DFT results

| compound | space group | functional | remark | energy relative to the P-3m1 structure [meV/atom] |
|---|---|---|---|---|
| In2Ti6O | Fm-3m, No. 225 | hybrid DFT (HSE06) | doubtful: it includes the strain energy of another functional's geometry | 19.24 |
| rock-salt MgTe | - | rev-vdW-DF2 | doubtful: two programs disagree under rev-vdW-DF2 | -26.95 |